{"formula": "MgSnS2", "sg": "P-6m2", "xc": "rev-vdW-DF2", "formation energy [eV per atom]": -0.81}